formula & space group & system & theory & G [GPa] & Young's modulus E [GPa] \\
\hline
rhombohedral ThWOs$_{2}$ & R-3m, no. 166 & - & r2SCAN & 59 & 164 \\
CuRh2O4 & I41/amd & - & r2SCAN & 48 & 131 \\
monoclinic Cs$_{4}$RaU$_{3}$O$_{12}$ & Cm, no. 8 & NSP calculation & r²SCAN+rVV10 & 22 & 59 \\
monoclinic CdSe$_{2}$O$_{5}$ & C2/c, no. 15 & - & r²SCAN+rVV10 & 18 & 48 \\